Computed values

Calculations on a neutral Zn-on-Ta antisite in Ta2MoZn in P4/mmm (32-atom cell, from the pure elements) with PET-MAD-S 1.6 (machine-learned potential) yield a defect formation energy of 0.69 eV.

With vdW-DF-cx, we obtain for a gallium atom occupying a tin lattice site (site 3 of 3) in triclinic AuCuSn2 in P-1, no. 2 (1 of 12 replaced) (remark: doubtful: it includes the strain energy of another functional's geometry) a substitution energy of 0.08 eV.

Calculations on neutral antisite cobalt on the nickel sublattice (next to 8 Al, 2 Co and 4 Rh) in triclinic Rh3CoNi3Al7 in P1, no. 1 (28-atom supercell) with DFT-r2SCAN yield a mean outward shift of the defect site's first shell of neighbours of -0.010 Å and a largest shift of a host atom of 0.026 Å.

With DFT-r2SCAN, we obtain for the (110) surface plane of cubic Sr2PdAg in Fm-3m, no. 225 (t_film = 5.3 Å) (remark: doubtful) a density of states within about 0.2 eV of the Fermi level of 0.547 states/eV per atom.

Calculations on a tin atom occupying a silicon lattice site in hexagonal CaZnSi in P6_3/mmc, no. 194 (with 25% tin) with PBEsol+D3 yield a density of states within about 0.4 eV of the Fermi level of 0.295 states/eV per atom.

With DFT-r2SCAN, we obtain for the (010) surface of La3Pt3P2 in Cmcm (11.0 Å film) a mean distance to the nearest neighbour of 2.632 Å, a distance between the film's outermost nuclei of 8.929 Å and a shortest distance between two atoms of 2.242 Å.

Calculations on the (10-10) surface of TaWN in P31m (13.5 Å film) with DFT-PBEsol yield a surface energy of 2.81 J/m2.

Calculations on monoclinic ScBi2SbTe6 in Pm, no. 6 with r2SCAN+rVV10 yield a hole mass (harmonic mean over directions) of 0.226 m_e.

Calculations on a neutral Fe vacancy in FeIr2 in P21/m (24-atom cell) with DFT-r2SCAN yield a density of states within about 0.4 eV of the Fermi level of 0.847 states/eV per atom, a spin polarisation near the Fermi level of 0.99 %, a net spin moment of the cell of 2.673 μB and a largest spin moment on one atom of 3.049 μB.

With r2SCAN+rVV10, we obtain for a cobalt atom occupying a ruthenium lattice site in cubic YRuIn3 in Pm-3m, no. 221 (1 of 6 replaced) (remark: doubtful: it includes the strain energy of another functional's geometry) a substitution energy of 0.93 eV.

Calculations on a magnesium atom occupying a titanium lattice site in ilmenite-type ZnTiO3 (1 of 8 replaced) with DFT-PBEsol (remark: doubtful: the moment doesn't fit the electron count, so bands are partly filled on this k-mesh) yield a net spin moment of the cell of 1.716 μB and a largest spin moment on one atom of 0.157 μB.

With DFT (LDA), we obtain for rhombohedral ZrAl17B36 in R-3m, no. 166 a density of states within about 0.4 eV of the Fermi level of 0.116 states/eV per atom.

With DFT-r2SCAN, we obtain for a neutral missing silver atom in triclinic BaAg2ZnF8 in P-1, no. 2 (36 atoms per supercell, pure elements as reference) a defect formation energy of 2.05 eV.

With DFT-r2SCAN, we obtain for a neutral missing palladium atom in a sheet of Pd2Se3 (20-atom supercell) a height between the outermost atoms of 3.873 Å, a mean outward shift of the defect site's first shell of neighbours of -0.011 Å and a largest shift of a host atom of 0.150 Å.

With DFT-HSE06, we obtain for Ba2Pt3 in Cmce a density of states within about 0.2 eV of the Fermi level of 0.238 states/eV per atom.

Calculations on rhombohedral ordered ScTe0.5Se0.5 in R3m, no. 160 with r2SCAN+SOC yield a density of states within about 0.4 eV of the Fermi level of 0.461 states/eV per atom.